DFT results

According to r²SCAN, NaBaBiZrO6 [F-43m] has an energy above hull of 36 meV/atom, a cohesive energy of 5.21 eV/atom, a density of 6.41 g/cm³ and a formation energy with spin-orbit coupling of -2.352 eV/atom.

According to r²SCAN, Mg2PdAu5 [Pbam] has a states at the Fermi level per eV per atom of its element (Pd 4d) of 0.28 and a states at the Fermi level per eV per atom of its element (Au 5d) of 0.11.